formula & symmetry & lab value & method & remark & B$_{0}$ [GPa] \\
\hline
orthorhombic Cd$_{5}$ZnS$_{4}$Te$_{2}$ & Pmm2 & - & Stillinger-Weber (force field) & - & 59 \\
YTaN2O & Pnma & - & DFT (PBEsol) & - & 233 \\
tetragonal SrInP & P4/nmm & - & DFT (r2SCAN) & - & 39 \\
V6IrAu & Pm-3 & - & PET-OMat-S (machine-learned potential) & - & 205 \\
hexagonal MgCdZnS$_{3}$ & P6$_{3}$mc & - & DFT (PBEsol) & - & 64 \\
CdHfTiO5 & Cmc21 & - & MACE-MPA-0 (machine-learned potential) & - & 140 \\
orthorhombic YAlO$_{3}$ & Pmc2$_{1}$ & YAlO3 (GdFeO3-type perovskite, Pnma): bulk modulus = 192 GPa (isothermal, from high-pressure compression) & SevenNet-l3i5 (machine-learned potential) & - & 147 \\
tetragonal Pd$_{3}$PtZnCd & I4/mmm & - & PET-OMat-S (machine-learned potential) & - & 145 \\
HfMn5O6 & P-6 & - & PET-OMat-S (machine-learned potential) & not the ground state & 122 \\
cubic ZnPb$_{3}$Se$_{4}$ & Pm-3m & - & HISS & - & 56 \\
orthorhombic La$_{6}$AgAu$_{3}$ & Amm2 & - & DFT (r2SCAN) & - & 39 \\
InGa3P3As & Pm & - & hybrid DFT (HSE06) & - & 74 \\